When the reaction N-H* + MoO2Cl2 → N-MoO2Cl* + HCl at a full inhibitor layer of butyltrihydroxysilane (bound by Si(nBu)(OH)3 + NH2* → SiC4H11O3* + NH3; 3.4 per nm²) on amorphous Si3N4 with 4.3 NH2 and 4.3 NH per nm² (1.16 nm² cell) is calculated with optB88-vdW//r2SCAN+rVV10 (remark: not checked against measurements; an unconfirmed saddle; its edge-sharing tetrahedra may be unusually reactive; one patch of a glass that a learned potential made; the slab has a lower form), the ETS − E(separated reactants) is 1.68 eV and the activation barrier from the adsorbed state is 2.27 eV. We ran optB88-vdW//r2SCAN+rVV10 on the reaction O-H* + AlCl3 → O-AlCl2* + HCl at a full inhibitor layer of (dimethylamino)trimethylsilane (bound by SiMe3(NMe2) + H* → SiC3H9* + C2H7N; 0.7 per nm²) on model SiOCH: methylated a-SiO2, 2.8 Si-CH3 nm⁻², 1.4 OH nm⁻² (1.45 nm² cell) (remark: not checked against measurements; from a constrained structure, not a true saddle; one patch of a glass that a learned potential made; the slab may have a lower form) and found that its ETS − E(separated reactants) is 0.56 eV, its activation barrier from the adsorbed state is 1.77 eV and its shift of the transition-state energy by the inhibitor, inhibited less uninhibited surface, each at its best site is 1.29 eV. When the reaction Al-O + NH3 → Al-NH2 + H-O of one molecule with one Al-O bond in a-Al2O3 (at one 1.82 Å bond picked as typical, with the attacked Al bonded to 5 O, and the leaving O to 3 Al at angles of 118° and 132° to the bond) is calculated with r2SCAN on r2SCAN+rVV10 geometries (remark: barely checked against measurements; a learned potential made the glass; other bonds change too; probably about 0.2 eV too low, to judge by coupled cluster on molecules; the search is unsure in glasses with a metal; the attacked bond doesn't fully break), the transition-state energy relative to the gas-phase molecule and pristine glass is 2.78 eV. We ran optB88-vdW//r2SCAN+rVV10 on the reaction O-H* + Hf(NEtMe)4 → O-Hf(NEtMe)3* + HNEtMe (Hf(NEtMe)4 = tetrakis(ethylmethylamido)hafnium) on w-CoO(0001) with a bridging OH density of 5.7 × 10¹⁴ cm⁻² (Co native oxide model) (1.40 nm² cell) (remark: r2SCAN+rVV10 missed its lab check on barriers; this method nearly closes the oxide's gap) and found that its ETS − E(separated reactants) is -2.12 eV.